Calculated properties

ωB97X-D3(BJ) run on gas-phase protolysis Ru(CH2CHCH2)2(cod) + HCl → Ru(CH2CHCH2)(cod)Cl + CH3CHCH2, cod: 1,5-cyclooctadiene finished: newly formed Ru–Cl bond distance in product 1 = 2.35 angstrom, Mayer bond order between the newly bonded Ru and Cl atoms in the first product = 0.82, Hirshfeld charge q(Ru) in the first product = 0.41 e, newly formed H–C bond distance in product 2 = 1.10 angstrom, Mayer bond order of the new H-C bond in the second product = 0.96